Simulation summary

| Formula | Space group | Theory | Remark | Result |
|---|---|---|---|---|
| orthorhombic BaAg2SiS3Se | Cmm2, orthorhombic | HISS | doubtful: it includes the strain energy of another functional's geometry | energy relative to the Cm order 1.613 meV/atom |
| tetragonal carbon tetrabromide (CBr4) | I-42m, tetragonal | r²SCAN | - | electron effective mass 1.57 electron masses |
| MnWS2Se2 | P-3m1 | TM | - | density of states within about 0.2 eV of the Fermi level 0.299 states/eV per atom; spin polarisation near the Fermi level -50.40 %; largest spin moment on one atom 2.821 μB |
| YLuLa2O6 | P-3m1 | MACE-MPA-0 (machine-learned potential) | - | shear modulus (Hill average) 31.81 GPa; Young's modulus (Hill average) 87.13 GPa; elastic constant C11 178.1 GPa; elastic constant C12 142.8 GPa; elastic constant C13 63.03 GPa; elastic constant C33 143.7 GPa |
| Zn6S4SeTe | P3m1 | GGA-PBEsol | doubtful: the gap is so narrow that the bands may be inverted | hole mass (harmonic mean over directions) 0.275 m_e |
| VBAsO | P4/nmm | vdW-DF-cx | doubtful: it includes the strain energy of another functional's geometry | formation energy -0.39 eV per atom |
| tetragonal MnFeGe2 | P4/mmm, tetragonal | PET-OMat-S (machine-learned potential) | without LO-TO splitting | highest zone-center phonon 278 cm⁻¹ |
| trigonal PbCdSe2 | P3m1, trigonal | LDA | - | electron effective mass 0.20 electron masses |